Calculated properties

an AcC2Ru2(111) slab (space group Fddd, No. 70) was studied in RPBE, where its DFT (RPBE) adsorption energy for C* equals 1.88 eV, its DFT (RPBE) adsorption energy for O* equals -0.59 eV and its RPBE adsorption energy difference E_ads(C) − E_ads(O) equals 2.47 eV. the F–Si–Si–Br surface dimer under −1.5% strain was studied in GGA-PBE, where its E_strain + E_steric equals 0.19 eV per dimer and its IP equals 5.68 eV.